Calculated properties

According to r2SCAN+rVV10 with HSE06 band edges, As on the Cd site (AsCd) in chalcopyrite cadmium germanium arsenide has a (+1/0) donor level above the valence band of 0.52 eV and a (+1/0) donor level below the conduction band of 0.00 eV.
According to DFT-HSE06, a Si vacancy (VSi) in orthorhombic Ca₄MgSi₂N₆ [Fddd] has a (−1/−2) double acceptor level above the valence band of 2.13 eV, a (−1/−2) double acceptor level below the conduction band of 1.52 eV, a (−2/−4) transition level above the valence band of 2.36 eV and a (−2/−4) transition level below the conduction band of 1.28 eV.